First-principles data

A Cl atom (bonded to Hf of the surface; accepting an H bond from N) of reacted Cl2 (split into Cl (on Hf) and Cl (on N)) on aminated monoclinic HfO2(001), with 3.8 bridging NH2 and 3.8 bridging OH per nm² (coverage 0.95 per nm²) was studied in PBEsol ΔSCF on r2SCAN+rVV10 geometries (remark: its lab check passed, but had no case like this; the surface is metastable, as it has a lower form; other products may be lower), where its core-level Cl 2p3/2 binding energy (from the vacuum level of the adsorbate-free surface, calibrated to one measured line) equals 202.25 eV.
Within PBEsol ΔSCF on r2SCAN+rVV10 geometries, a Cl atom (bonded to Si of the surface; one of 2 alike) of reacted NbCl5 (split into Cl3Nb (on Co and Si) and 2 × Cl (on Si)) on bare CoSi2(111), ending in a Si-Co-Si trilayer (coverage 0.91 per nm²) (remark: its lab check passed, but had no case like this; other products may be lower) is found to have a core-level Cl 2p3/2 binding energy (from the Fermi level, calibrated to one measured line) of 198.30 eV.
A Cl atom (in Cl5W; bonded to W; one of 3 alike) of reacted WCl6 (split into Cl5OW (with O from the slab, on Al) and Cl (on Al)) on bare α-Al2O3(0001) (coverage 0.73 per nm²) was studied in HSE06 ΔSCF on r2SCAN+rVV10 geometries (remark: its lab check passed, but had no case like this; other products may be lower; less sure, as electrons probably drifted into a level that the hole pulls down), where its core-level Cl 2p3/2 binding energy (from the vacuum level of the adsorbate-free surface, calibrated to one measured line) equals 204.66 eV.
A Cl atom (bonded to 2 Al of the surface) of reacted TaCl5 (split into Cl4Ta (on Al and N) and Cl (on Al)) on clean AlN(10-10) surface (coverage 1.08 × 10¹⁴ cm⁻²) was studied in r2SCAN ΔSCF on r2SCAN+rVV10 geometries (remark: its lab check passed, but had no case like this; other products may be lower), where its core-level Cl 2p3/2 binding energy (from the vacuum level of the adsorbate-free surface, calibrated to one measured line) equals 203.59 eV.
Within r2SCAN ΔSCF on r2SCAN+rVV10 geometries, a Cl atom (bonded to Ti; one of 2 alike) of intact adsorbed TiCl4 on bare GaAs(110) (coverage 0.74 per nm²) (remark: its lab check passed, but had no case like this) is found to have a core-level Cl 2p3/2 binding energy (from the vacuum level of the adsorbate-free surface, calibrated to one measured line) of 203.26 eV.
A Cl atom (in Cl3MoO; bonded to Mo, and to Pt of the surface; one of 2 alike) of the adsorbed product of the step MoOCl4 → MoOCl3* + Cl* on clean Pt(111) surface (coverage 0.94 × 10¹⁴ cm⁻²) was studied in PBEsol ΔSCF on r2SCAN+rVV10 geometries (remark: its lab check passed, but had no case like this; the program warned about the relaxation's electronic state; the product may have lower forms), where its core-level Cl 2p3/2 binding energy (from the Fermi level, calibrated to one measured line) equals 198.20 eV.
Within HSE06 ΔSCF on r2SCAN+rVV10 geometries, a Cl atom (bonded to Al; accepting an H bond from O; one of 3 alike) of intact adsorbed AlCl3 on β-Si3N4(0001) slab terminated by 6.0 OH and 6.0 NH per square nanometer of surface (coverage 0.67 × 10¹⁴ cm⁻²) (remark: its lab check passed, but had no case like this; the surface is metastable, as it has a lower form; a bond of the surface opens) is found to have a core-level Cl 2p3/2 binding energy (from the vacuum level of the adsorbate-free surface, calibrated to one measured line) of 204.65 eV.
A Cl atom (bonded to 3 Y of the surface) of reacted SiMe3Cl (split into C3H9Si (on O) and Cl (on Y)) on hydroxylated cubic bixbyite Y2O3(111) (3.1 bridging OH/nm²) (coverage 0.52 × 10¹⁴ cm⁻²) was studied in PBEsol ΔSCF on r2SCAN+rVV10 geometries (remark: its lab check passed, but had no case like this; other products may be lower), where its core-level Cl 2p3/2 binding energy (from the vacuum level of the adsorbate-free surface, calibrated to one measured line) equals 202.33 eV.
A Cl atom (in Cl3Ti; bonded to Ti, and to Si of the surface; one of 2 alike) of reacted TiCl4 (split into Cl3Ti (on Ge and Si) and Cl (on Si)) on bare Si0.5Ge0.5(100), with buckled dimers (p(2×2)) (coverage 0.82 per nm²) was studied in PBEsol ΔSCF on r2SCAN+rVV10 geometries (remark: its lab check passed, but had no case like this; one random arrangement of the alloy; other products may be lower), where its core-level Cl 2p3/2 binding energy (from the vacuum level of the adsorbate-free surface, calibrated to one measured line) equals 204.47 eV.
A Cl atom (bonded to Mo, and to In of the surface) of intact adsorbed MoO2Cl2 on clean In0.5Ga0.5As(110) surface (coverage 0.69 × 10¹⁴ cm⁻²) was studied in r2SCAN ΔSCF on r2SCAN+rVV10 geometries (remark: its lab check passed, but had no case like this; the alloy is an ordered stand-in), where its core-level Cl 2p3/2 binding energy (from the vacuum level of the adsorbate-free surface, calibrated to one measured line) equals 203.67 eV.
A Cl atom (bonded to Si, and to Zr of the surface; accepting an H bond from O) of intact adsorbed Si2Cl6 on surface-hydroxylated m-ZrO2(-111) (4.5 OH_br/nm²) (coverage 0.75 × 10¹⁴ cm⁻²) was studied in r2SCAN ΔSCF on r2SCAN+rVV10 geometries (remark: its lab check passed, but had no case like this; partly dissociated, with a bond stretched by over 18%; a bond of the surface opens), where its core-level Cl 2p3/2 binding energy (from the vacuum level of the adsorbate-free surface, calibrated to one measured line) equals 203.55 eV.
A Cl atom (in Cl3OW; bonded to W, and to Ir of the surface; one of 3 alike) of reacted WOCl4 (split into Cl3OW (on Ir and O) and Cl (on Ir)) on p(2×2)-O/Ir(111) (0.25 ML, fcc hollow) (coverage 0.98 × 10¹⁴ cm⁻²) was studied in r2SCAN ΔSCF on r2SCAN+rVV10 geometries (remark: its lab check passed, but had no case like this; other products may be lower), where its core-level Cl 2p3/2 binding energy (from the Fermi level, calibrated to one measured line) equals 198.69 eV.
A Cl atom (bonded to Al; accepting an H bond from O) of intact adsorbed AlMe2Cl on hydroxylated α-quartz SiO2(10-10) with 7.6 vicinal silanol groups per nm² (coverage 0.76 × 10¹⁴ cm⁻²) was studied in r2SCAN ΔSCF on r2SCAN+rVV10 geometries (remark: its lab check passed, but had no case like this), where its core-level Cl 2p3/2 binding energy (from the vacuum level of the adsorbate-free surface, calibrated to one measured line) equals 204.40 eV.
A Cl atom (bonded to Ta, and to Ge of the surface) of intact adsorbed TaCl5 on pristine p(2×2)-reconstructed Ge(100) with buckled dimers (coverage 0.78 × 10¹⁴ cm⁻²) was studied in PBEsol ΔSCF on r2SCAN+rVV10 geometries (remark: its lab check passed, but had no case like this), where its core-level Cl 2p3/2 binding energy (from the vacuum level of the adsorbate-free surface, calibrated to one measured line) equals 203.62 eV.
A Cl atom (bonded to Mo; one of 2 alike) of intact adsorbed MoO2Cl2 on bare zinc-blende ZnS(110) (coverage 0.82 × 10¹⁴ cm⁻²) was studied in r2SCAN ΔSCF on r2SCAN+rVV10 geometries (remark: its lab check passed, but had no case like this; less sure, as electrons probably drifted into a level that the hole pulls down), where its core-level Cl 2p3/2 binding energy (from the vacuum level of the adsorbate-free surface, calibrated to one measured line) equals 204.31 eV.
Within PBEsol ΔSCF on r2SCAN+rVV10 geometries, a Cl atom (in ClSi; bonded to Si) of reacted Si2Cl6 (split into Cl3Si (on Pd), 2 × Cl (on Pd) and ClSi (on Pd)) on clean Pd(111) surface (coverage 0.95 × 10¹⁴ cm⁻²) (remark: its lab check passed, but had no case like this; other products may be lower) is found to have a core-level Cl 2p3/2 binding energy (from the Fermi level, calibrated to one measured line) of 199.08 eV.